Simulation summary

Task: estimate the GGA-PBEsol result for ordered Cd₀.₅Hg₀.₂₅Mg₀.₂₅S₀.₂₅Se₀.₇₅ in Pm.
Answer: B0 52 GPa

Q: What does HSE give for FeB in Cmcm (shear strain of +4.5% between the [100] and [001] directions) (remark: doubtful: the cells may be in different spin or electronic states, so their differences needn't come from the stated change)?
A: The lowest zone-center optical phonon frequency (negative if imaginary) is 105.5 cm-1.